According to r2SCAN+rVV10, CuAgBi [P-1] has a V/N of 21 Å3/atom. According to r2SCAN+rVV10, GeIn2Te [#122] has a bulk modulus of 45 GPa. Measurements on B2Nb (hexagonal, P6/mmm) find a density of 6.97 g/cm³ and a cohesive energy of 7.05 eV per atom (atomization energy from thermochemical data at 298 K). According to r2SCAN, AlB2-type B2Nb (NM calculation) has a density ρ of 6.87 g cm⁻³, a cohesive energy of the solid of 7.03 eV atom⁻¹ and a N(EF) of 0.33 per eV per atom. At the r2SCAN level, the (103) surface of Li15Mn4O13P7 [#111] (remark: perhaps lowered by a distortion) shows a surface energy γ of 0.8 J/m^2. According to r2SCAN, PtScO4 [I41md] has a V/N of 12 Å3/atom. According to PBEsol, GeN4V2 [#227] has a V/N of 10 Å3/atom. At the PBEsol+DMFT at 600 K with a fixed double counting level, Ni2Pd2PtAg [P4/mmm] (double counting: fixed, bands: pbesol, kelvin: 600) shows a proportion of states on the magnetic ions at the poorer edge of the DMFT band gap, defined as 0 if the gap is absent or set by a broad band of 0.00 %. At the r2SCAN+U level, the cobalt manganese oxide Co3MnO4 [#31] shows a shear modulus of elasticity of 32 GPa and a modulus of elasticity in tension of 89 GPa. At the r2SCAN+U level, the nickel oxide NiO [#194] shows a maximum altermagnetic spin splitting of 0.52 eV, an average altermagnetic spin splitting of 0.111 eV and an energy by which the lowest altermagnetic ordering is favored over its best non-AM competitor of 34.2 meV per magnetic atom. At the r2SCAN+U+rVV10 level, TiAsO3 [Pmm2] shows a V/N of 12 Å3/atom. According to r2SCAN, Ge2N4Ti [#74] has an E_form of -0.5 eV atom⁻¹. According to r2SCAN+rVV10, the ruthenium iridium selenide RuIrSe4 [#31] has an E_form of -0.5 eV atom⁻¹. At the r2SCAN level, the (001) surface of lithium hafnium titanium sulfide Li4Hf2TiS6 [#11] shows a surface energy γ of 0.3 J/m^2. At the r2SCAN level, the zinc palladium scandium fluoride ZnPdScF7 [#14] shows a theoretical bandgap energy of 0.7 eV. According to r2SCAN, Cu3Ga intermetallic [#139] (NM calculation) has an E_form of -0.1 eV atom⁻¹. At the r2SCAN level, C2KN4Ti [#164] shows a density ρ of 2.66 g cm⁻³, an energy relative to competing phases of 161 meV per atom and a cohesive energy of the solid of 5.52 eV atom⁻¹. According to r2SCAN, ZrTiFe4 intermetallic [#216] has a net magnetization of 1.2 μB/atom. At the r2SCAN level, cubic O3PbV shows a bulk modulus of 201 GPa. According to r2SCAN, Ca2AlVO6 [P21/c] has an E_form of -3.1 eV atom⁻¹. At the PBEsol level, the copper vanadium sulfide CuV2S4 [#216] (remark: the magnetic order is undecided) shows a net magnetization of 0.0 μB/atom. According to HSE06, Zr2SnSe5 [P3m1] has a theoretical bandgap energy of 0.3 eV. According to r2SCAN+rVV10, Cu4Ge2ScSi2Y3 [#36] has a bulk modulus of 95 GPa. According to HSE06, Fe2S8SiZn3 [#81] has a theoretical bandgap energy of 2.1 eV. According to r2SCAN+rVV10, Cu3N3Nb2S [#38] has a net magnetization of 0.0 μB/atom. According to r2SCAN, Zr5GaBi [P-6] has a V/N of 22 Å3/atom. At the r2SCAN level, Co2Ru5 intermetallic [#36] shows an E_form of 0.0 eV atom⁻¹. At the r2SCAN+rVV10 level, the gold uranium telluride Au2UTe6 [#139] (remark: the magnetic order is undecided) shows a net magnetization of 0.3 μB/atom. At the r2SCAN level, the scandium molybdenum oxide Sc2MoO6 [#121] (NM calculation) shows a theoretical bandgap energy of 3.5 eV. According to r2SCAN, Y6CrGe [C2/m] has an E_form of -0.2 eV atom⁻¹. At the r2SCAN+rVV10 level, the tin molybdenum selenide SnMoSe5 [#1] shows a density ρ of 5.83 g cm⁻³, an energy relative to competing phases of 27 meV per atom and a cohesive energy of the solid of 3.77 eV atom⁻¹. According to derived from the RPA on formation and cohesion (on r2SCAN's orbitals), delafossite CuO2Sc [#166] has a random-phase approximation (RPA) formation energy E_f normalized per O atom of -5.27 eV. At the r2SCAN level, the gadolinium zinc oxide Gd2Zn2O5 [#29] shows an E_form of -2.7 eV atom⁻¹.